Computed values

At the DFT-r2SCAN level, AlAs2Ga (P3m1, no. 156) ((0001) plane strained biaxially by +0.5%) shows a strain energy per atom of 0.581 meV per atom and an average in-plane normal stress (+ tensile, − compressive) of 0.864 GPa.

At the DFT-HSE06 level, GeO4Si (I-4, no. 82) shows a theoretical density of 2.896 g/cm³, an avg. NN distance r_NN of 1.637 Å, a length of lattice vector a of 5.030 Å, a c lattice constant of 7.465 Å and an avg. NN distance at the Ge site (4 neighbors) of 1.732 Å.